Calculated properties

crystal & theory & activation barrier from the separately adsorbed reactants [eV] \\
\hline
the reaction CHCHCHCHC* + O* → CCHCHCHC* + OH* on Ru(0001) & RPBE//rev-vdW-DF2 & 1.39 \\